With DFT (r2SCAN), we obtain for HfZrTi₂Ni₄Si₄ (Cm) (ε_[100] = +1.6%, uniaxial) a D(E) averaged from about 0.4 eV below to about 0.4 eV above E_F of 0.585 states/eV per atom.

With hybrid DFT (HSE06), we obtain for In₃AsSb₂ (P-3m1) (ε_[0001] = +0.8%, uniaxial) a D(E) averaged from about 0.4 eV below to about 0.4 eV above E_F of 0.429 states/eV per atom.

Calculations on MgCd2Sn2Se5 (R3m) (R3m order with 30% unlike pairs) with optPBE-vdW yield a D(E) averaged from about 0.4 eV below to about 0.4 eV above E_F of 0.071 states/eV per atom.

With DFT (PBEsol), we obtain for Fe7SnAl4 (P-3m1) (on the lattice of Fe7GaAl4) a D(E) averaged from about 0.4 eV below to about 0.4 eV above E_F of 0.835 states/eV per atom, a near-E_F spin polarization of -9.26 % and a largest atomic spin magnetic moment of 2.168 Bohr magnetons.

With MS-PBEl, we obtain for La3Cr2N6 (I4/mmm) (no spin) a D(E) averaged from about 0.4 eV below to about 0.4 eV above E_F of 0.658 states/eV per atom.

Calculations on SrCuTeO₆ (P-31m) with BEEF-vdW yield a D(E) averaged from about 0.4 eV below to about 0.4 eV above E_F of 0.396 states/eV per atom, a near-E_F spin polarization of 22.97 %, a largest atomic spin magnetic moment of 0.131 Bohr magnetons and an energy relative to the P312 ordering of 227.6 meV/atom.

With rVV10, we obtain for VSn2PtSe8 (P3m1) (+1.6% uniaxial strain along [0001]) a D(E) averaged from about 0.4 eV below to about 0.4 eV above E_F of 0.376 states/eV per atom, a near-E_F spin polarization of 57.32 % and a largest atomic spin magnetic moment of 1.515 Bohr magnetons.

Calculations on Cr₃SnN (Pm-3m) with r2SCAN+SOC yield a D(E) averaged from about 0.4 eV below to about 0.4 eV above E_F of 0.706 states/eV per atom, a largest atomic spin magnetic moment of 2.548 Bohr magnetons and a magnitude of the largest atomic orbital magnetic moment of 0.012 Bohr magnetons.

Calculations on USSe (Pnma) (ε_[100] = +1.5%, uniaxial) with DFT (r2SCAN) yield a D(E) averaged from about 0.4 eV below to about 0.4 eV above E_F of 0.491 states/eV per atom, a near-E_F spin polarization of 95.27 % and a largest atomic spin magnetic moment of 1.927 Bohr magnetons.

Calculations on TaWMo₂S₈ (Cm) (ε_biax = -3.6% in the (100) plane) with DFT (LDA) yield a D(E) averaged from about 0.4 eV below to about 0.4 eV above E_F of 0.306 states/eV per atom.

With mBEEF, we obtain for SrTi2O4 (Cmcm) (on the lattice of CaTi2O4) a D(E) averaged from about 0.4 eV below to about 0.4 eV above E_F of 0.382 states/eV per atom.

With DFT (PBEsol), we obtain for Ge4P5N3 (R3) a D(E) averaged from about 0.4 eV below to about 0.4 eV above E_F of 0.208 states/eV per atom.

With DFT (r2SCAN), we obtain for IrRhNi₄Al₆ (I4mm) a D(E) averaged from about 0.4 eV below to about 0.4 eV above E_F of 0.431 states/eV per atom, a G_VRH of 80.99 GPa, an aggregate Young's modulus Y (VRH) of 213.1 GPa, an elastic tensor component C11 of 334.0 GPa, an elastic tensor component C12 of 80.86 GPa and an elastic tensor component C13 of 161.1 GPa.

With DFT (r2SCAN), we obtain for Nb2CoAl4 (Cm) (spins alternating (110) planes) a D(E) averaged from about 0.4 eV below to about 0.4 eV above E_F of 0.368 states/eV per atom, a largest atomic spin magnetic moment of 1.577 Bohr magnetons and a total energy with respect to the ferromagnetically initialised solution of -22.61 meV per Co atom.

Calculations on Ru₅Rh (C2/m) with DFT (PBEsol) yield a D(E) averaged from about 0.4 eV below to about 0.4 eV above E_F of 0.869 states/eV per atom.

Calculations on Fe₃CoNi₈ (Cmmm) with hybrid DFT (HSE06) yield a D(E) averaged from about 0.4 eV below to about 0.4 eV above E_F of 0.204 states/eV per atom, a near-E_F spin polarization of 8.79 % and a largest atomic spin magnetic moment of 3.468 Bohr magnetons.

Calculations on Mg₄NiRhPt₂Sb₄ (I222) with DFT (PBEsol) yield a D(E) averaged from about 0.4 eV below to about 0.4 eV above E_F of 0.508 states/eV per atom.

Calculations on InAu₂Sb (P-1) with DFT (PBEsol) yield a D(E) averaged from about 0.4 eV below to about 0.4 eV above E_F of 0.407 states/eV per atom and an energy relative to the Pm ordering of 2.611 meV/atom.

Calculations on L12 VPd₃ (tetrahedral spin order) with DFT (LDA) yield a D(E) averaged from about 0.4 eV below to about 0.4 eV above E_F of 1.245 states/eV per atom, a largest atomic spin magnetic moment of 1.078 Bohr magnetons and an energy with respect to the calculation started from parallel spins of 78.59 meV per V atom.

With r2SCAN-L, we obtain for ScTaRu (Pmmm) a D(E) averaged from about 0.4 eV below to about 0.4 eV above E_F of 0.756 states/eV per atom.

Calculations on Cu2CoS3 (Pmmn) (+1% uniaxial strain along [001]) with DFT (LDA) yield a D(E) averaged from about 0.4 eV below to about 0.4 eV above E_F of 0.700 states/eV per atom.

With BEEF-vdW, we obtain for TaNb₂Ni₂Al₇ (Cm) a D(E) averaged from about 0.4 eV below to about 0.4 eV above E_F of 0.626 states/eV per atom.

With hybrid DFT (HSE06), we obtain for MnPdSb₄ (P2/m) (all spins aligned parallel) a D(E) averaged from about 0.4 eV below to about 0.4 eV above E_F of 0.354 states/eV per atom, a near-E_F spin polarization of 1.49 % and a largest atomic spin magnetic moment of 3.135 Bohr magnetons.

Calculations on Co₂Sn₃ (P-4c2) (ε_biax = +2% in the (001) plane) with DFT (LDA) yield a D(E) averaged from about 0.4 eV below to about 0.4 eV above E_F of 0.767 states/eV per atom, a near-E_F spin polarization of -8.38 % and a largest atomic spin magnetic moment of 0.477 Bohr magnetons.

With DFT (r2SCAN), we obtain for Ag₄PbGeSe₂Te₄ (Cm) a D(E) averaged from about 0.4 eV below to about 0.4 eV above E_F of 0.452 states/eV per atom.

Calculations on TaWV₂GeSi (Pm) with optB88-vdW yield a D(E) averaged from about 0.4 eV below to about 0.4 eV above E_F of 0.594 states/eV per atom.

Calculations on FeSeO₄ (Cmcm) with hybrid DFT (HSE06) (remark: not the ground state; doubtful: it relaxed to a cell whose proportions differ from the given one's by over 8%) yield a D(E) averaged from about 0.4 eV below to about 0.4 eV above E_F of 0.028 states/eV per atom, a near-E_F spin polarization of -22.26 % and a largest atomic spin magnetic moment of 4.138 Bohr magnetons.

With DFT (r2SCAN), we obtain for VW₃O₈ (Imm2) a D(E) averaged from about 0.4 eV below to about 0.4 eV above E_F of 0.316 states/eV per atom.

Calculations on SnSi₆CGe₆ (Cm) with SCAN yield a D(E) averaged from about 0.4 eV below to about 0.4 eV above E_F of 0.067 states/eV per atom.

With SCAN+rVV10, we obtain for La₈AsP₃Sb₄ (I4/mmm) (same cell size and shape as Y₈AsP₃Sb₄) a D(E) averaged from about 0.4 eV below to about 0.4 eV above E_F of 0.154 states/eV per atom.

Calculations on SrPtGa (P2₁3) with vdW-DF-cx yield a D(E) averaged from about 0.4 eV below to about 0.4 eV above E_F of 0.491 states/eV per atom.

Calculations on Zr₅Se₆Te₄ (P-3m1) (ε_biax = +0.5% in the (0001) plane) with rVV10 yield a D(E) averaged from about 0.4 eV below to about 0.4 eV above E_F of 0.300 states/eV per atom, an E_strain of 0.476 meV/atom and an average in-plane stress (tensile positive) of 0.471 GPa.